{"compound": "BaZn2O3", "space_group": "Immm", "method": "an optimally tuned hybrid with spin-orbit coupling", "computed E_gap [eV]": 3.74}
{"compound": "cubic V8InGd7F48", "space_group": "Fm-3m, no. 225", "method": "r2SCAN+U", "atomic volume [A^3/atom]": 17.7}